Calculated properties

| compound | space group | theory | D(E_F) [per eV per atom] |
|---|---|---|---|
| Sr2PdPt3Ga4 | P-4m2 | r2SCAN meta-GGA | 0.46 |
| Mo12Ga2AlSi | Pmmm | r2SCAN meta-GGA | 0.47 |
| GeLa3N | P4/mbm | r2SCAN+rVV10 | 0.60 |
| VZn3Zr4 | P4/mmm | r2SCAN meta-GGA | 0.30 |